Task: estimate the HSE06 on r2SCAN geometries result for an O atom (bonded to 2 Ga; 2.90 Å from the defect) at an O vacancy (charge 0; the missing O was bonded to 1 In, 1 Ga and 1 Zn; nearest metals Ga at 1.5 Å, Zn at 1.7 Å, In at 2.3 Å, Zn at 3.0 Å and Zn at 3.2 Å) in a-InGaZnO₄ (low density, 5.24 g/cc) (remark: such values missed their lab check; a learned potential made the glass; the structure isn't a minimum in HSE06).
Answer: quadrupole coupling C_Q of ¹⁷O 4.85 MHz

Q: What does r2SCAN+SOC give for monoclinic Ni₅Ge₃ (space group No. 15) (structure relaxed with r2SCAN, axes chosen so that a > b > c)?
A: The mean Fermi velocity is 3.44 ×10⁵ m/s.

Task: estimate the CCSD(T)//ωB97X-D3(BJ) result for dissociative ionization of gaseous SbO₂F into SbO₂ + F⁺ + 2 e⁻ by electron impact (remark: not checked against measurements).
Answer: thermochemical threshold energy at 0 K 21.24 eV

Task: estimate the HSE06 on r2SCAN geometries result for cubic SiC (3C, F-43m) with 6.25% of the silicon atoms replaced by antimony (3.0×10²¹ cm⁻³) (neutral dopants on a regular lattice, r2SCAN cell of the dopant-free crystal, SOC off) (remark: this method missed its lab check).
Answer: calculated change in the band gap on doping (between the host-like band edges) -0.116 eV

Q: What does PBEsol + Landauer transport give for an interstitial O atom at the asymmetrical (3 4̄ 0)/(2 1̄1 10) boundary of a Σ75 (52.2°) bicrystal of CsCl-type NiAl (ML-potential energy ranking 1 of 141 (1 = lowest energy), solute loading 0.81 atoms per nm²) (remark: the same calculation in r2SCAN missed its lab check on pure metals' clean boundaries; may depend on the cell's size; may not be converged)?
A: The specific resistance added to the clean boundary's is 0.038 fΩ m², the specific resistance is 0.726 fΩ m², the mean electron reflection probability (incident from the (3 -4 0) grain) is 42.7 %, the mean electron reflection probability (incident from the (2 -11 10) grain) is 43.1 % and the Landauer conductance per area is 0.5905 ×10¹⁵ S/m².

Task: estimate the r2SCAN-D4//ωB97X-D3(BJ) result for the gas-phase DEA channel Ir(C₂H₄)₂ + e⁻ → Ir(C₂H₄)⁻ + C₂H₄ (remark: not checked against measurements; a ground state's spin is unsure).
Answer: thermochemical threshold energy at 0 K 1.70 eV

Task: estimate the hybrid DFT (HSE06) result for the complex formed by a substitutional boron impurity at the silicon site and a substitutional gallium impurity at the silicon site (B_{Si}–Ga_{Si}) in quartz (silica) (space group No. 154) (charge -1, spin 1/2, about C1 symmetry, nucleus: O with 1 B at 1.44 Å and 1 Si at 1.60 Å, 2.31 Å from the atom with the most spin).
Answer: net p spin on the atom (in its PAW sphere) 0.057 electrons

Task: estimate the LAK on r2SCAN geometries result for an H atom (neighbours Ga at 1.66 Å (which has 4 O), Zn at 1.81 Å (4 O); nearest O at 2.34 and 2.38 Å) at interstitial H (charge -1; as H on metal; nearest metals Ga at 1.7 Å, Zn at 1.8 Å, Zn at 2.7 Å, Ga at 3.0 Å and Ga at 3.1 Å) in amorphous In-Ga-Zn-O (In:Ga:Zn = 2:2:1) (remark: such values missed their lab check, which had only other elements; a learned potential made the glass; usually not the lowest form at this charge).
Answer: quadrupole coupling C_Q of ²H 0.049 MHz and field-gradient asymmetry η 0.57

Task: estimate the hybrid DFT (HSE06) result for oxygen interstitial close to the amorphous SiO₂/amorphous InGaZnO₄ interface (2.9 Å into the amorphous InGaZnO4 from interface 2, bonded to 2 O + 1 Zn at charge +2, bonded to 1 In + 1 Si + 2 Zn at charge -2) (remark: one site in one model; a metastable level; includes a wider rearrangement of the stack; not converged with the cell's size; an unsure charge correction; its depth differs with its charge; this method missed its lab check; includes rebonding).
Answer: vertical level above valence band of amorphous InGaZnO4 (charge -1 to -2) 3.57 eV, relaxation energy after the vertical transition (charge -1 to -2) 2.09 eV, vertical level above valence band of amorphous InGaZnO4 (charge -2 to -1) 0.10 eV, relaxation energy after the vertical transition (charge -2 to -1) 1.39 eV and mass-weighted displacement ΔQ between the charge states (-1/-2) 13.8 amu^½ Å

Task: estimate the PBEsol on HSE06 geometries result for La on Al's site in alpha-Al2O3 (space group R-3c) (charge +2, spin 1, about C1 symmetry, nucleus: La with 10 O at 2.13 to 3.02 Å, part of the defect, 4.14 Å from the atom with the most spin).
Answer: net spin on the atom (in its Voronoi cell) 0.068 electrons

Task: estimate the ωB97X-D3(BJ) result for gaseous SeF2 (name: selenium difluoride).
Answer: zero-point energy 0.105 eV

Task: estimate the rev-vdW-DF2 result for CCHCH₂CC/Ir(111) (remark: this method missed its lab check).
Answer: formation energy (against CH4(g) and H2(g)) 5.09 eV

Q: What does DFT (PBEsol) give for orthorhombic ScNiGe (space group No. 62) (r2SCAN-optimized geometry with lattice parameters b < a < c)?
A: The product ρλ of resistivity and mean free path (constant mean free path, along a) is 18.9 ×10⁻¹⁶ Ω m², the product ρλ of resistivity and mean free path (constant mean free path, along b) is 10.5 ×10⁻¹⁶ Ω m², the product ρλ of resistivity and mean free path (constant mean free path, along c) is 29.5 ×10⁻¹⁶ Ω m² and the product ρλ of resistivity and mean free path (constant mean free path, from the conductivity's mean over directions) is 16.5 ×10⁻¹⁶ Ω m².

Task: estimate the ωB97M-V/C-PCM//B3LYP-D4 result for the aqueous cleavage of the Si-O bond of SiF2-O in the ring SiF2O(SiH2O)2 (a cluster model of strained SiO2) by water (helped by H3PO4) (explicit solvation by 3 further H2O, 1 mol dm⁻³ etchant, by an associative mechanism) (remark: this method missed its lab check; the change with temperature is unreliable).
Answer: log10 of the Eyring rate per bond in s⁻¹ (80 °C, 1 mol/L of etchant) 3.4 and log10 of the Eyring rate per bond in s⁻¹ (160 °C, 1 mol/L of etchant) 3.2

Task: estimate the CCSD(T)//ωB97X-D3(BJ) result for the gas-phase dissociative ionization e⁻ + AlMe3(NH3) → AlMe2(NH3)⁺ + CH3 + 2 e⁻ (remark: not checked against measurements).
Answer: thermochemical threshold energy at 0 K 8.59 eV

Q: What does harmonic transition-state theory on rev-vdW-DF2 give for CH₂CHCHCHCHCHCC(ads) → CHCHCHCHCHCHCC(ads) + H(ads) on the Cu(111) surface (remark: this method missed its lab check on barriers)?
A: The log10 of the forward rate constant in s⁻¹ (200 °C) is -0.3, the log10 of the forward rate constant in s⁻¹ (300 °C) is 2.0, the log10 of the forward rate constant in s⁻¹ (400 °C) is 3.6 and the log10 of the backward rate constant in s⁻¹ (300 °C, per site at unit coverages) is 7.0.

Task: estimate the ωB97M-V//ωB97X-D3(BJ) result for the gas-phase dissociative electron attachment e⁻ + Ni(EtCp)H → NiH + EtCp⁻ (remark: not checked against measurements).
Answer: thermochemical threshold energy at 0 K 1.00 eV

Task: estimate the DFT (PBEsol) result for ZrO₂ in the polar orthorhombic Pca2_1 structure with Al replacing 3.12% and Y replacing 3.12% of the cations, charge-balanced by vacancies on 1.56% of the O sites (relaxed lattice parameters and positions (zero stress), one Zr₃₀AlYO₆₃ SQS, no configurational averaging) (remark: not checked against measurements).
Answer: mean optical permittivity 5.38

Task: estimate the harmonic transition-state theory on r2SCAN+rVV10//rev-vdW-DF2 result for the reaction Cu(cyclo[CCHCHCHCH])* → Cu* + cyclo[CCHCHCHCH]* on Al-terminated θ-CuAl2(001) (remark: the same calculation in rev-vdW-DF2 missed its lab check on barriers; the saddle has no imaginary mode on a rigid slab; the surface itself rearranges).
Answer: log10 of the forward rate constant in s⁻¹ (200 °C) 11.5, log10 of the forward rate constant in s⁻¹ (300 °C) 11.7 and log10 of the forward rate constant in s⁻¹ (400 °C) 11.8

Task: estimate the PBEsol ΔSCF on r2SCAN geometries result for a Zr atom (bonded to 5 O at 2.10 to 2.29 Å; 2.5 Å into the orthorhombic Hf0.5Zr0.5O2 from the electrode's outer plane that the polarization points towards) in a stack of o-Hf₀.₅Zr₀.₅O₂ layer with a TiN(111) electrode on each side (remark: atoms' shifts narrowly missed their lab check; one small model of the interface; the stack's own moments are left out; a final state screened by an electron from the metal, up to 1 eV under the poorly screened one; the oxide's binding energies are probably too high).
Answer: difference of the Zr 3d binding energy from that of gaseous ZrF4 (the solid's counted from the Fermi level, and the gas's from the vacuum level) -10.61 eV

Q: What does DFT (r2SCAN) give for the complex formed by a substitutional boron impurity at the carbon site and a carbon interstitial (B_{C}–Cᵢ) in 4H-silicon carbide (4H polytype, charge -1, on the C site with 4 Si at 1.89 Å, atom: C with 1 B at 1.45 Å and 3 Si at 1.78 to 1.93 Å, part of the defect)?
A: The Bader charge of C (ground state) is -2.73 e.

Q: What does r2SCAN+rVV10 give for the reaction Si-H* + HfCl4 → Si-Cl* + HfHCl3 on silicon (100) surface, 2×1 dimer reconstruction, with one hydrogen atom on each dimer atom (surface cell area 1.18 nm²)?
A: The Si-Cl distance at the transition state (a bond that the reaction forms) is 2.27 Å, the Hf-H distance at the transition state (a bond that the reaction forms) is 1.89 Å, the Si-H distance at the transition state (a bond that the reaction breaks) is 1.91 Å, the Hf-Cl distance at the transition state (a bond that the reaction breaks) is 2.59 Å, the lower bound on the transition state's imaginary frequency is 34 cm-1 and the zero-point correction to the transition-state energy (relative to the separated reactants) is -0.01 eV.

Task: estimate the r2SCAN + Landauer transport result for interstitial O at the asymmetric 35.4° grain boundary (1 -4 1)/(-11 -4 5) (Σ27) in bcc Mo (site ranked 1 of 87 from the most stable by a learned potential, 0.79 solute atoms per nm²) (remark: this method missed its lab check on pure metals' clean boundaries; the solute changed the boundary's structure).
Answer: specific resistance added to the clean boundary's 0.027 fΩ m², specific resistance 0.972 fΩ m², mean electron reflection probability (incident from the (1 -4 1) grain) 54.6 %, mean electron reflection probability (incident from the (-11 -4 5) grain) 53.9 % and Landauer conductance per area 0.5581 ×10¹⁵ S/m²

Task: estimate the ωB97M-V//ωB97X-D3(BJ) result for gaseous C6F12O (name: perfluoro(2-methyl-3-pentanone)).
Answer: O 2p share of the orbital emptied by vertical ionization 54 %, C 2p share of the orbital emptied by vertical ionization 24 %, F 2p share of the orbital emptied by vertical ionization 16 % and root-mean-square radius of the orbital emptied by vertical ionization 1.7 Å